DFT results

Task: estimate the optB86b-vdW result for Ge$_3$Sn$_3$Se$_2$Te$_4$ (C2/m) (remark: doubtful: it includes the strain energy of another functional's geometry).
Answer: E$_{form}$ -0.23 eV per atom

Q: What does HSE give for Ti2Pd2Ni2InAl (P-4m2)?
A: The E$_{form}$ is -0.63 eV per atom.

Q: What does GGA-PBEsol give for Rb2NaLiSe2 (P-4m2)?
A: The E$_{form}$ is -1.12 eV per atom.

Q: What does r2SCAN+D3(BJ)-ATM give for GaAg$_2$BiS$_4$ (I$\bar{4}$)?
A: The E$_{form}$ is -0.45 eV per atom.

Q: What does mBEEF give for HfGe$_5$N$_8$ (F$\bar{4}$3m)?
A: The E$_{form}$ is -0.24 eV per atom.

Task: estimate the DFT-LDA result for PtVTi$_2$ (P4/mmm).
Answer: E$_{form}$ -0.55 eV per atom

Q: What does HSE give for Hf2SiGe (Amm2) (remark: doubtful: it includes the strain energy of another functional's geometry)?
A: The E$_{form}$ is -0.77 eV per atom.

Task: estimate the HSE result for PdTiP (P$\bar{6}$2m).
Answer: E$_{form}$ -1.06 eV per atom

Q: What does BEEF-vdW give for LuBi$_2$O$_4$F (C2/m)?
A: The E$_{form}$ is -2.19 eV per atom.

Task: estimate the GGA-PBEsol result for Sc$_2$SiS (R$\bar{3}$m).
Answer: E$_{form}$ -1.34 eV per atom

Q: What does GGA-PBEsol give for Ga$_2$Ge$_2$O$_7$ (Fd$\bar{3}$m)?
A: The E$_{form}$ is -1.62 eV per atom.

Task: estimate the DFT-LDA result for Cd4SSeTe2 (P-42m).
Answer: E$_{form}$ -0.46 eV per atom

Task: estimate the MACE-MPA-0 (machine-learned potential) result for Bi$_2$Ba$_2$O$_2$S$_3$ (C2/m).
Answer: E$_{form}$ -1.57 eV per atom

Q: What does PET-OMat-S (machine-learned potential) give for AgAu (Pmmn)?
A: The E$_{form}$ is -0.05 eV per atom.
In the lab, Ag0.5Au0.5 (alloy, Fm-3m) shows a formation enthalpy of -0.95 kcal/mol (solid solution).

Task: estimate the RPA@PBEsol result for CuCoHf$_2$ (Fm$\bar{3}$m) (remark: doubtful: it includes the strain energy of another functional's geometry).
Answer: E$_{form}$ -0.21 eV per atom

Task: estimate the rVV10 result for ZrHfAl$_4$N$_4$ (P2/m).
Answer: E$_{form}$ -0.98 eV per atom